Ta at the coincidence interface of Mo(110) with TiN(001), one solute atom per 0.84 nm², matched at 12:10 surface cells, rotated by 26.2°, TiN strained by -1.9% and -4.1%
functional: r2SCAN meta-GGA
remark: not checked against measurements; an idealized interface, with no sites tried inside the TiN; the fracture surfaces are metastable
free-surface segregation energy from a substitutional site in bulk Mo (negative if bound) (solute on the Mo fracture surface): -0.02 eV

S impurity at the bcc-Mo Σ13(431)[-111] STGB, 1.01 nm² per solute atom
functional: r2SCAN meta-GGA
remark: not checked against measurements
free-surface segregation energy from a substitutional site in bulk Mo (negative if bound) (solute left where the cleavage finds it): -4.56 eV